Computed values

[r2SCAN] LaHf2Zn9 (R-3m, rhombohedral): net moment = 0.2 μB per atom
[r2SCAN] Zr8CoNi2 (I4/mmm, tetragonal): net moment = 0.0 μB per atom
[r2SCAN] Ni5RhSe8 (F-43m, cubic): net moment = 0.0 μB per atom
[r2SCAN] Co3Te4 (C2/m): net moment = 0.0 μB per atom